First-principles data

Crystal & Symmetry & Case & Theory & Remark & Result \\
\hline
amorphous Ga-Zn-O with Ga:Zn = 1:2 & - & O atom (bonded to 2 Ga and 1 Zn; 2.32 Å from the defect) at interstitial H (charge -1; as a hydroxyl; nearest metals Ga at 2.3 Å, Zn at 2.4 Å, Ga at 2.6 Å, Ga at 2.7 Å and Zn at 2.8 Å) & DFT-r2SCAN & such values missed their lab check; a learned potential made the glass; it may ionize in a larger cell; metals trap two of the electrons, and in HSE06 such forms are almost never as stable as charge +1 & quadrupole coupling C_Q of ¹⁷O 4.19 MHz; field-gradient asymmetry η 0.88 \\
monoclinic HfO2 & P21/c & Ir on Hf's site, charge +2, spin 3/2, about C1 symmetry, nucleus: Hf with 7 O at 2.03 to 2.23 Å, 3.21 Å from the atom with the most spin & DFT-HSE06 & hardly checked against measurements for such a metal; the ground state is unsure; the isotropic part lacks core polarization & isotropic ¹⁷⁷Hf hyperfine coupling a 6.20 MHz; axial ¹⁷⁷Hf hyperfine coupling b (A∥ = a + 2b) 0.88 MHz \\
zinc-blende gallium phosphide & - & pair made of a phosphorus vacancy defect and magnesium substituting for gallium (VP–MgGa), charge +1, spin 1/2, about C3v symmetry, nucleus: Ga with 3 P at 2.32 Å, with the most spin, mean of 3 alike & r²SCAN on HSE06 geometries & this charge is never the stable one; the isotropic part lacks core polarization; in a test radical the isotropic part was over 25% off the all-electron value & isotropic ⁶⁹Ga hyperfine coupling a 55.6 MHz; axial ⁶⁹Ga hyperfine coupling b (A∥ = a + 2b) 31.6 MHz \\
amorphous Ga-Zn-O with Ga:Zn = 1:5 & - & O atom (bonded to 4 Zn; 2.42 Å from the defect) at an O vacancy holding one H (charge -1; as H on metal; the missing O was bonded to 1 Ga and 3 Zn; nearest metals Ga at 1.7 Å, Zn at 1.8 Å, Zn at 2.3 Å, Zn at 2.6 Å and Zn at 3.1 Å) & DFT-r2SCAN & such values missed their lab check; a learned potential made the glass; it may ionize in a larger cell; metals trap two of the electrons, and in HSE06 such forms are almost never as stable as charge +1; the sign means little, as η is near 1 & quadrupole coupling C_Q of ¹⁷O 1.37 MHz; field-gradient asymmetry η 0.96 \\
N at a subsurface interstitial site of Mo(100) & - & least strongly bound atom of the N adlayer (5.0 nm⁻², 4 per cell), lowest-energy site at a depth of 2.15 to 4.3 Å, other adatoms remaining on the surface & RPBE on rescaled rev-vdW-DF2 geometries & the same calculation in rev-vdW-DF2 missed its lab check on pure metals & energy relative to N on the surface 2.01 eV \\
GaF3(01-12) + 1 GaF3 unit & - & ligand transfer F* + Si(CH3)4 → CH3* + SiF(CH3)3, which hands CH3 to the added Ga atom (originally bonded to 6 F), 2.01 nm² surface cell & ωB97M-V//r²SCAN+rVV10 & r2SCAN+rVV10 missed its lab check on barriers; a higher saddle may lie on the way; a surface atom is also pulled from its site; the barrier may be largely the molecule's release from another site; the product has a lower form; the saddle covers only part of the step; the saddle may be that of another motion & overall barrier (largest rise from any state to a later one, desorption included) 1.41 eV \\
cyclo[CH(SiI3)CHCHCHCH]/tetragonal MoSi2(110), Mo/Si termination & - & - & detailed balance with unit sticking on RPBE//rev-vdW-DF2 & the same calculation in rev-vdW-DF2 missed its lab check on binding energies; some starts fell apart, so it may be short-lived & log10 of the desorption rate constant in s⁻¹ (200 °C) 6.6; log10 of the desorption rate constant in s⁻¹ (300 °C) 8.6; log10 of the desorption rate constant in s⁻¹ (400 °C) 10.0 \\
gaseous SnCl2(OEt) & - & name: dichloro(ethoxo)tin & CCSD(T)//ωB97X-D3(BJ) & not checked against measurements; the ion is at best metastable & adiabatic ionization energy 8.16 eV \\
Br-terminated Ge(111) (one Br per surface Ge atom) & - & etch step (*Ge)3GeBr + HF(g) → (*Ge)2GeBrF + *GeH (HF breaking the Ge-Ge back bond), 1.25 nm² surface cell & transition-state theory on RPBE//r²SCAN+rVV10 & r2SCAN+rVV10 missed its lab check on barriers; a higher saddle may lie on the way; other bonds change too; this method's largest rise lies between other states & log10 of the rate of crossing the barrier in s⁻¹ (from the gas at 1 Torr, per free site, 25 °C) -44.6; log10 of the rate of crossing the barrier in s⁻¹ (from the gas at 1 Torr, per free site, 250 °C) -24.0; log10 of the rate of crossing the barrier in s⁻¹ (from the gas at 1 Torr, per free site, 600 °C) -13.0 \\
amorphous phase of In-Ga-Zn-O with 1:4:1 cation stoichiometry & - & In atom (bonded to 6 O at 2.05 to 2.40 Å), defect-free, melt-quenched sample 5 & LAK on r²SCAN geometries & such values missed their lab check, which had only other elements; a learned potential made the glass & quadrupole coupling C_Q of ¹¹⁵In -284 MHz \\
the gas-phase ligand exchange TaHBr4 + SiH4 → TaH2Br3 + SiH3Br & - & - & ωB97X-D3(BJ) & - & Ta-H distance (new bond in the first product) 1.74 Å; Ta-H Mayer bond order (new bond in the first product) 0.97; Hirshfeld charge on the Ta in the first product 0.48 e; Si-Br distance (new bond in the second product) 2.21 Å; Si-Br Mayer bond order (new bond in the second product) 1.13; Hirshfeld charge on the Si in the second product 0.31 e \\
wurtzite zinc oxide & - & selenium substituting for oxygen (SeO), total magnetic moment 1 μB for q = +1 and 0 μB for q = 0 & HISS & such values missed their lab check & vertical emission energy if radiative (electron capture at charge +1) 2.00 eV; vertical photoionization energy (electron release from charge 0) 3.43 eV; vertical photoionization energy (hole release from charge +1) 1.46 eV \\
shorted FeCAP made of (001)-oriented Pca21 HfO2 and W(110) electrodes & - & 8 cation planes thick, bcc W strained to fit the film, abrupt single-domain model, polarization counted from cubic fluorite, with 1 O added for each outermost cation at its top interface, polarized away from the top interface, at the interface that the polarization points toward & r²SCAN+rVV10 & not checked against measurements & distance from the film's outermost cations to the electrode's first plane 2.56 Å; buckling of the electrode's first plane 0.35 Å; Bader charge of the nearer half of the electrode -0.10 e/nm²; mean Bader charge of the film's outermost O -1.26 e; greatest height of the film's O beyond its outermost cations 0.88 Å \\
4H-silicon carbide & - & pair made of a carbon vacancy defect and titanium substituting for silicon (VC–TiSi), 4H phase, q = +2, C and Si lattice sites with 4 C–Si distances of 1.88–1.90 Å and 4 Si–C distances of 1.88–1.89 Å, respectively & DFT-r2SCAN & such values missed their lab check & initial-state C 1s binding-energy shift from the perfect crystal (one atom 2.5 Å from the defect's centre, the lower in value of 2 sorts there) 0.60 eV; initial-state C 1s binding-energy shift from the perfect crystal (mean over 2 atoms 2.5 Å from the defect's centre, the higher in value of 2 sorts there) 0.68 eV; initial-state C 1s binding-energy shift from the perfect crystal (one atom 2.9 Å from the defect's centre) 1.36 eV; initial-state C 1s binding-energy shift from the perfect crystal (mean over 2 atoms 3.2 Å from the defect's centre, the lower in value of 2 sorts there) 1.06 eV; initial-state C 1s binding-energy shift from the perfect crystal (mean over 2 atoms 3.2 Å from the defect's centre, the higher in value of 2 sorts there) 1.14 eV; initial-state C 1s binding-energy shift from the perfect crystal (mean over 2 atoms 3.8 Å from the defect's centre) 0.98 eV \\
gaseous Si2H5(NiPr2) & - & name: (diisopropylamino)disilane & binary-encounter-Bethe (BEB) theory on G0W0 levels//ωB97X-D3(BJ) & not checked against measurements & total electron-impact ionization cross section at 10 eV 0.352 Å²; total electron-impact ionization cross section at 12 eV 0.988 Å²; total electron-impact ionization cross section at 15 eV 4.14 Å²; total electron-impact ionization cross section at 20 eV 11.0 Å²; total electron-impact ionization cross section at 30 eV 20.6 Å²; total electron-impact ionization cross section at 50 eV 27.7 Å² \\
molybdenum phosphide & #187 & hafnium diffusion by exchange with a vacancy, on the Mo sublattice, in a pair with one Mo vacancy & PBEsol on r²SCAN geometries & not checked against measurements; a structure wasn't relaxed in its final electronic state & solute-vacancy binding energy (positive if they attract) 0.03 eV \\